First-principles data

Crystal & Symmetry & Case & Method & Remark & Density of states within about 0.2 eV of the Fermi level [states/eV per atom] \\
\hline
Pt2Al & P-3m1 & fixed Ni2Al cell & r2SCAN+rVV10 & doubtful: a control may not isolate what it is meant to, or may not be quite as described & 0.300 \\